Calculated properties

crystal	system	theory	remark	result
amorphous InGaO_x (In/Ga = 1/1)	In atom (bonded to 5 O at 2.04 to 2.29 Å), sample 5, generated by quenching, no defect introduced	DFT (r2SCAN)	such values missed their lab check, which had only other elements; a learned potential made the glass	quadrupole coupling C_Q of ¹¹⁵In 198 MHz; field-gradient asymmetry η 0.69
non-crystalline In–Ga–Zn oxide with [In]:[Ga]:[Zn] = 2:3:1	In atom (bonded to 5 O; 3.53 Å from the defect) at an O vacancy holding two H (charge +2; as one H on metal and a hydroxyl; the missing O was bonded to 2 In and 1 Ga; nearest metals Ga at 1.8 Å, In at 2.1 Å, In at 2.5 Å, Ga at 2.9 Å and Zn at 3.1 Å)	HSE06 on r²SCAN geometries	such values missed their lab check, which had only other elements; a learned potential made the glass	quadrupole coupling C_Q of ¹¹⁵In 324 MHz
amorphous In-Zn oxide (In:Zn = 5:1)	In atom (bonded to 5 O at 2.00 to 2.29 Å), defect-free, quenched sample 5	HSE06 on r²SCAN geometries	such values missed their lab check, which had only other elements; a learned potential made the glass	quadrupole coupling C_Q of ¹¹⁵In -331 MHz
amorphous InGaO_x (In/Ga = 1/5)	In atom (bonded to 6 O at 2.08 to 2.28 Å), sample 7, generated by quenching, no defect introduced	DFT (r2SCAN)	such values missed their lab check, which had only other elements; a learned potential made the glass	quadrupole coupling C_Q of ¹¹⁵In 103 MHz; field-gradient asymmetry η 0.51
non-crystalline In–Ga–Zn oxide with [In]:[Ga]:[Zn] = 1:2:1	In atom (bonded to 6 O; 3.28 Å from the defect) at an O vacancy with one H 3.9 Å away (charge -1; as H on metal; the missing O was bonded to 1 In, 2 Ga and 1 Zn; the metals nearest to the vacant site are Ga at 1.8 Å, In at 2.0 Å, In at 2.2 Å, Zn at 2.5 Å and In at 3.2 Å)	DFT (r2SCAN)	such values missed their lab check, which had only other elements; a learned potential made the glass; the structure isn't a minimum in HSE06; metals trap two of the electrons, and in HSE06 such forms are almost never as stable as charge +1	quadrupole coupling C_Q of ¹¹⁵In -275 MHz; field-gradient asymmetry η 0.45
amorphous InGaO_x (In/Ga = 2/1)	In atom (bonded to 6 O at 2.10 to 2.33 Å), sample 6, generated by quenching, no defect introduced	HSE06 on r²SCAN geometries	such values missed their lab check, which had only other elements; a learned potential made the glass	quadrupole coupling C_Q of ¹¹⁵In 151 MHz
amorphous In-Zn oxide (In:Zn = 2:1)	In atom (bonded to 5 O at 2.03 to 2.41 Å), defect-free, quenched sample 5	HSE06 on r²SCAN geometries	such values missed their lab check, which had only other elements; a learned potential made the glass	quadrupole coupling C_Q of ¹¹⁵In -219 MHz
amorphous form of In₂O₃	In atom (bonded to 6 O; 2.65 Å from the defect) at an O vacancy (charge +2; the missing O was bonded to 4 In; nearest metals In at 2.2 Å, In at 2.6 Å, In at 2.7 Å, In at 2.8 Å and In at 3.6 Å)	LAK on r²SCAN geometries	such values missed their lab check, which had only other elements; a learned potential made the glass; includes a lasting rearrangement of the glass	quadrupole coupling C_Q of ¹¹⁵In 176 MHz
non-crystalline In–Ga–Zn oxide with [In]:[Ga]:[Zn] = 2:1:2	In atom (bonded to 6 O; to 5 O without the defect; 2.72 Å from the defect) at an O vacancy (charge 0; the missing O was bonded to 2 In and 1 Zn; nearest metals In at 1.9 Å, Zn at 2.3 Å, Zn at 2.6 Å, In at 2.7 Å and Zn at 3.2 Å)	DFT (r2SCAN)	such values missed their lab check, which had only other elements; a learned potential made the glass; it may ionize in a larger cell	quadrupole coupling C_Q of ¹¹⁵In 301 MHz; field-gradient asymmetry η 0.50
amorphous In-Ga oxide (In:Ga = 3:1)	In atom (bonded to 6 O; 3.84 Å from the defect) at interstitial H (charge +1; as a hydroxyl; nearest metals Ga at 2.5 Å, In at 2.6 Å, In at 2.9 Å, In at 3.0 Å and In at 3.1 Å)	LAK on r²SCAN geometries	such values missed their lab check, which had only other elements; a learned potential made the glass	quadrupole coupling C_Q of ¹¹⁵In 227 MHz
non-crystalline In–Ga–Zn oxide with [In]:[Ga]:[Zn] = 2:1:3	In atom (with a share of the trapped electrons; neighbours O at 2.21, 2.22, 2.23, 2.27 and 2.46 Å; nearest metal Ga at 3.02 Å; 5.73 Å from the defect) at an O vacancy holding one H (charge -1; as H on metal; the missing O was bonded to 2 In and 2 Zn; nearest metals Zn at 1.8 Å, Zn at 1.9 Å, In at 2.4 Å, In at 3.1 Å and Zn at 3.5 Å)	DFT (r2SCAN)	such values missed their lab check, which had only other elements; a learned potential made the glass; the structure isn't a minimum in HSE06; it may ionize in a larger cell; metals trap two of the electrons, and in HSE06 such forms are almost never as stable as charge +1	quadrupole coupling C_Q of ¹¹⁵In 161 MHz; field-gradient asymmetry η 0.05
non-crystalline In–Ga–Zn oxide with [In]:[Ga]:[Zn] = 4:1:1	In atom (neighbours O at 2.09, 2.11, 2.16 and 2.25 Å; H at 1.77 Å; nearest metal In at 3.21 Å; 1.77 Å from the defect) at interstitial H (charge -1; as H on metal; nearest metals In at 1.8 Å, Zn at 2.0 Å, In at 2.6 Å, Ga at 3.0 Å and Ga at 3.2 Å)	DFT (r2SCAN)	such values missed their lab check, which had only other elements; a learned potential made the glass; usually not the lowest form at this charge	quadrupole coupling C_Q of ¹¹⁵In -352 MHz; field-gradient asymmetry η 0.82
a-InGaZnO₄ (cooling rate 3 K/ps)	In atom (bonded to 6 O; 3.06 Å from the defect) at interstitial H (charge +1; as a hydroxyl; nearest metals Ga at 2.4 Å, Zn at 2.5 Å, In at 2.6 Å, In at 3.1 Å and Zn at 3.1 Å)	HSE06 on r²SCAN geometries	such values missed their lab check, which had only other elements; a learned potential made the glass	quadrupole coupling C_Q of ¹¹⁵In -180 MHz
amorphous In-Ga-Zn oxide (In:Ga:Zn = 10:1:1)	In atom (bonded to 5 O; 3.94 Å from the defect) at interstitial H (charge +1; as a hydroxyl; nearest metals In at 2.5 Å, In at 2.6 Å, In at 2.6 Å, In at 2.7 Å and In at 3.2 Å)	HSE06 on r²SCAN geometries	such values missed their lab check, which had only other elements; a learned potential made the glass	quadrupole coupling C_Q of ¹¹⁵In 162 MHz
non-crystalline In–Ga–Zn oxide with [In]:[Ga]:[Zn] = 3:2:1	In atom (bonded to 5 O; 3.95 Å from the defect) at an O vacancy holding one H (charge -1; as H on metal; the missing O was bonded to 2 In, 1 Ga and 1 Zn; nearest metals Ga at 2.1 Å, In at 2.1 Å, Zn at 2.5 Å, In at 2.5 Å and In at 3.6 Å)	HSE06 on r²SCAN geometries	such values missed their lab check, which had only other elements; a learned potential made the glass; metals trap two of the electrons, and in HSE06 such forms are almost never as stable as charge +1; includes a lasting rearrangement of the glass	quadrupole coupling C_Q of ¹¹⁵In 260 MHz
amorphous InGaO_x (In/Ga = 1/2)	In atom (bonded to 5 O; 3.99 Å from the defect) at an O vacancy (charge 0; the missing O was bonded to 2 In and 1 Ga; nearest metals Ga at 1.5 Å, In at 1.8 Å, In at 2.3 Å, Ga at 3.4 Å and Ga at 3.4 Å)	DFT (r2SCAN)	such values missed their lab check, which had only other elements; a learned potential made the glass	quadrupole coupling C_Q of ¹¹⁵In 161 MHz; field-gradient asymmetry η 0.72
non-crystalline In–Ga–Zn oxide with [In]:[Ga]:[Zn] = 3:1:1	In atom (bonded to 6 O at 2.08 to 2.32 Å) (the 3rd highest in coupling of 3 such), sample 5, generated by quenching, no defect introduced	HSE06 on r²SCAN geometries	such values missed their lab check, which had only other elements; a learned potential made the glass	quadrupole coupling C_Q of ¹¹⁵In -286 MHz
amorphous In-Zn oxide (In:Zn = 1:5)	In atom (bonded to 5 O; to 4 O without the defect; 3.72 Å from the defect) at an O vacancy holding one H (charge -1; as H on metal; the missing O was bonded to 2 In and 2 Zn; nearest metals Zn at 1.8 Å, In at 2.3 Å, In at 2.4 Å, Zn at 2.7 Å and Zn at 3.6 Å)	DFT (r2SCAN)	such values missed their lab check, which had only other elements; a learned potential made the glass; it may ionize in a larger cell; metals trap two of the electrons, and in HSE06 such forms are almost never as stable as charge +1	quadrupole coupling C_Q of ¹¹⁵In -231 MHz; field-gradient asymmetry η 0.39
amorphous InZnO_x (In/Zn = 1/3)	In atom (bonded to 6 O; 4.00 Å from the defect) at an O vacancy holding two H (charge 0; as two H on metals; the missing O was bonded to 3 In and 1 Zn; nearest metals In at 1.7 Å, Zn at 2.3 Å, In at 2.4 Å, In at 2.7 Å and In at 3.6 Å)	DFT (r2SCAN)	such values missed their lab check, which had only other elements; a learned potential made the glass	quadrupole coupling C_Q of ¹¹⁵In 93 MHz; field-gradient asymmetry η 0.36
non-crystalline In–Ga–Zn oxide with [In]:[Ga]:[Zn] = 2:1:1	In atom (bonded to 4 O; 3.46 Å from the defect) at an O vacancy (charge 0; the missing O was bonded to 3 In and 1 Zn; nearest metals Zn at 1.5 Å, In at 2.1 Å, In at 2.1 Å, In at 2.6 Å and In at 3.5 Å)	LAK on r²SCAN geometries	such values missed their lab check, which had only other elements; a learned potential made the glass; it may ionize in a larger cell	quadrupole coupling C_Q of ¹¹⁵In -282 MHz
non-crystalline In–Ga–Zn oxide with [In]:[Ga]:[Zn] = 1:4:1	In atom (bonded to 6 O; 2.82 Å from the defect) at interstitial H (charge -1; as a hydroxyl; nearest metals Ga at 2.4 Å, Ga at 2.7 Å, In at 2.8 Å, In at 3.0 Å and Ga at 3.1 Å)	LAK on r²SCAN geometries	such values missed their lab check, which had only other elements; a learned potential made the glass; metals trap two of the electrons, and in HSE06 such forms are almost never as stable as charge +1	quadrupole coupling C_Q of ¹¹⁵In 303 MHz
non-crystalline In–Ga–Zn oxide with [In]:[Ga]:[Zn] = 1:3:6	In atom (bonded to 5 O at 2.06 to 2.23 Å), sample 5, generated by quenching, no defect introduced	HSE06 on r²SCAN geometries	such values missed their lab check, which had only other elements; a learned potential made the glass	quadrupole coupling C_Q of ¹¹⁵In -159 MHz
amorphous In-Ga-Zn oxide (In:Ga:Zn = 5:1:3)	In atom (bonded to 5 O at 2.08 to 2.21 Å), defect-free, quenched sample 6	DFT (r2SCAN)	such values missed their lab check, which had only other elements; a learned potential made the glass	quadrupole coupling C_Q of ¹¹⁵In 291 MHz; field-gradient asymmetry η 0.28
non-crystalline In–Ga–Zn oxide with [In]:[Ga]:[Zn] = 3:1:2	In atom (bonded to 5 O; 2.84 Å from the defect) at interstitial H (charge -1; as H on metal; nearest metals Zn at 1.7 Å, In at 1.8 Å, In at 2.8 Å, In at 2.8 Å and Ga at 3.4 Å)	LAK on r²SCAN geometries	such values missed their lab check, which had only other elements; a learned potential made the glass; usually not the lowest form at this charge	quadrupole coupling C_Q of ¹¹⁵In -335 MHz